Computed values

compound; symmetry; system; functional; result
orthorhombic AuFrS; #63; -; r²SCAN; static k value 8.2
FrRb2TaO4; I-42m; -2% biaxial strain in the (001) plane; r²SCAN; strain component in the direction normal to (001) 3.651 %